## CaTi2O5 (#63), (041) face
r2SCAN results
surface energy: 0.96 J/m2

## Ca7Pb6La2Ge6Si3O34 (#174)
r2SCAN results
electronic permittivity by r2SCAN: 3.56